Compound	Space group	System	Functional	Average DOS within approximately ±0.4 eV of the Fermi level [states/eV per atom]
Si5C3Ge2	Cm	-	GGA-PBEsol	0.174
rutile RuO2	-	N_i^{×}, 24-atom supercell	GGA-PBEsol	0.555